{"formula": "HfTa4Nb5", "sg": "P4/mmm", "xc": "HSE06", "remark": "doubtful: it includes the strain energy of another functional's geometry", "formation energy [eV/atom]": 0.04}
{"formula": "ordered In0.8Al0.2Sb", "sg": "I-4m2", "xc": "vdW-DF3-opt2", "formation energy [eV/atom]": -0.08}
{"formula": "ordered Ba0.75Sr0.25Po", "sg": "Pm-3m", "xc": "r2SCAN", "formation energy [eV/atom]": -1.84}
{"formula": "Ta2Pd4Ag2Hg", "sg": "Cm", "xc": "PBEsol", "formation energy [eV/atom]": -0.18}
{"formula": "Sn4P7N", "sg": "R3", "xc": "r2SCAN", "formation energy [eV/atom]": 0.06}
{"formula": "ordered LaYAl1.5Ga0.5", "sg": "P-4m2", "xc": "PBEsol", "formation energy [eV/atom]": -0.44}
{"formula": "kyanite (Al2SiO5)", "sg": "P-1", "xc": "HSE06", "remark": "doubtful: it includes the strain energy of another functional's geometry", "formation energy [eV/atom]": -3.06, "experimental value": "formation enthalpy = -2593 kJ/mol (kyanite, 298 K, optimised to fit calorimetry and reversal experiments, calorimetry plus phase equilibria)"}
{"formula": "Co5Sb4", "sg": "I4/m", "xc": "SevenNet-l3i5 (machine-learned potential)", "formation energy [eV/atom]": -0.13}
{"formula": "LaIr2", "sg": "Fd-3m", "xc": "r2SCAN", "formation energy [eV/atom]": -0.78}
{"formula": "Mg3Au2In2Ge2", "sg": "Cm", "xc": "MS1", "remark": "doubtful: it includes the strain energy of another functional's geometry", "formation energy [eV/atom]": -0.28}
{"formula": "NbNi2Al", "sg": "P63/mmc", "xc": "PET-OMat-S (machine-learned potential)", "formation energy [eV/atom]": -0.46}
{"formula": "ordered LaRuIrAs0.5P1.5", "sg": "C2", "xc": "HSE06", "formation energy [eV/atom]": -1.15}
{"formula": "Zr3PdPt3As4", "sg": "Cm", "xc": "HSE06", "formation energy [eV/atom]": -1.00}
{"formula": "MgFeRhPt", "sg": "F-43m", "xc": "HSE06", "remark": "doubtful: it includes the strain energy of another functional's geometry", "formation energy [eV/atom]": -0.69}
{"formula": "ordered AgInSe1.25S0.75", "sg": "P1", "xc": "r2SCAN", "formation energy [eV/atom]": -0.55}
{"formula": "ordered Mg0.4Cd0.4Hg0.2Se0.2Te0.8", "sg": "C2", "xc": "LDA", "remark": "doubtful: it includes the strain energy of another functional's geometry", "formation energy [eV/atom]": -0.54}
{"formula": "Sr2CaP4", "sg": "Fdd2", "xc": "r2SCAN", "formation energy [eV/atom]": -1.13}
{"formula": "AgIn4Bi", "sg": "Pm", "xc": "MACE-MPA-0 (machine-learned potential)", "formation energy [eV/atom]": 0.03}
{"formula": "TaRu2", "sg": "I41/amd", "xc": "PBEsol", "formation energy [eV/atom]": -0.23}
{"formula": "Co4PdPt2Mn2", "sg": "C2/m", "xc": "PBEsol", "formation energy [eV/atom]": 0.02}
{"formula": "ZrTi3Fe2As3", "sg": "Amm2", "xc": "PBEsol", "formation energy [eV/atom]": -0.81}
{"formula": "ordered Rb0.5K2.5As", "sg": "P3m1", "xc": "r2SCAN", "formation energy [eV/atom]": -0.46}
{"formula": "Sr4As3PF4", "sg": "Cm", "xc": "r2SCAN+D3(BJ)", "formation energy [eV/atom]": -2.60}
{"formula": "PdAgF4", "sg": "P21/c", "xc": "r2SCAN", "formation energy [eV/atom]": -1.40}